When interstitial Mo in cubic boron monoarsenide (neutral charge state) is calculated with DFT-PBEsol (remark: from a small supercell, whose images affect the defect strongly), the distance from Mo to B (the 4 nearest B) is 2.15 Å and the distance from Mo to As (the 6 nearest As) is 2.54 Å.